First-principles data

At the DD-r²SCAN + one-dimensional multiphonon theory with HSE06 coupling level, Zn on La's site in hexagonal La2O3 (P-3m1) (net spin 1 μB at charge 0 and 0 μB at charge -1) (remark: the same atoms are lower as another defect; the host also self-traps holes; from an extrapolated curve; near or past the s-wave limit, so it only shows fast capture; such values missed their lab check badly, and real capture can be far faster) shows a hole capture cross-section σ_p at 300 K via direct multiphonon emission, defect charge q = -1 before capture of 4.1e-14 cm².

At the HISS + one-dimensional multiphonon theory with HSE06 coupling level, the (H(i) + Va(Ga)) complex in monoclinic InGaZnO4 (indium gallium zinc oxide) (P2/m) (with its cations ordered, net spin 1 μB at charge -1 and 0 μB at charge -2) (remark: one charge is never the lowest (negative U); depends on where the coupling is taken; such values missed their lab check badly, and real capture can be far faster) shows a σ_n(T = 300 K) for direct multiphonon capture of an electron at a defect of charge -1 of 1.6e-20 cm².

At the HSE06 + one-dimensional multiphonon theory level, a vacancy of Si in 3C-SiC (F-43m) (net spin 2 μB at charge 0 and 3 μB at charge -1, in a metastable form at charge 0) (remark: may be a broken-symmetry spin state; other routes probably dominate; such values missed their lab check badly, and real capture can be far faster) shows a hole capture cross-section σ_p at 300 K via direct multiphonon emission, defect charge q = -1 before capture of 2.1e-20 cm², a hole capture cross-section σ_p at 150 K via direct multiphonon emission, defect charge q = -1 before capture of 2.3e-20 cm², a hole capture cross-section σ_p at 450 K via direct multiphonon emission, defect charge q = -1 before capture of 3.5e-20 cm², a C_p (300 K, direct multiphonon capture, defect charge q = -1 before capture) of 1.9e-13 cm³/s and an activation energy of the hole capture cross section near 300 K for charge state -1 of 0.02 eV.

According to DD-r²SCAN + one-dimensional multiphonon theory with HSE06 coupling, the Re(Hf) defect in monoclinic hafnium dioxide (P2_1/c) (net spin 1 μB at charge +2 and 2 μB at charge +1) (remark: the host also self-traps holes; from an extrapolated curve; such values missed their lab check badly, and real capture can be far faster) has a hole capture cross-section σ_p at 300 K via direct multiphonon emission, defect charge q = +1 before capture of 7.3e-22 cm².

At the r²SCAN + one-dimensional multiphonon theory with HSE06 coupling level, the W(i) defect in zinc blende Si0.5Ge0.5 (F-43m) (an ordered alloy, net spin 1 μB at charge +1 and 0 μB at charge 0) (remark: from an extrapolated curve; other routes probably dominate; such values missed their lab check badly, and real capture can be far faster) shows a hole capture cross-section σ_p at 300 K via direct multiphonon emission, defect charge q = 0 before capture of 5.9e-15 cm².

According to r²SCAN + one-dimensional multiphonon theory with HSE06 coupling, the K(i) defect in α-quartz silicon dioxide (P3_221) (net spin 1 μB at charge 0 and 0 μB at charge -1, in a metastable form at charge -1) (remark: one charge is never the lowest (negative U); near or past the s-wave limit, so it only shows fast capture; such values missed their lab check badly, and real capture can be far faster) has a σ_n(T = 300 K) for direct multiphonon capture of an electron at a defect of charge 0 of 3e-16 cm².

At the r²SCAN + one-dimensional multiphonon theory with HSE06 coupling level, Fe on Ga's site in beta-Ga2O3 (C2/m) (on the Ga site with 6 O neighbours at a mean 2.00 Å, net spin 5 μB at charge 0 and 4 μB at charge -1) (remark: one charge would lose its carrier to a band; this level is far from its measurements; such values missed their lab check badly, and real capture can be far faster) shows a σ_n(T = 300 K) for direct multiphonon capture of an electron at a defect of charge 0 of 2.8e-20 cm².

At the r²SCAN + one-dimensional multiphonon theory with HSE06 coupling level, interstitial Ge in diamond cubic Si (Fd-3m) (net spin 1 μB at charge +1 and 0 μB at charge 0, in a metastable form at charge +1) (remark: one charge is never the lowest (negative U); one vibration describes it poorly; from an extrapolated curve; other routes probably dominate; such values missed their lab check badly, and real capture can be far faster) shows a σ_n(T = 300 K) for direct multiphonon capture of an electron at a defect of charge +1 of 1.6e-16 cm².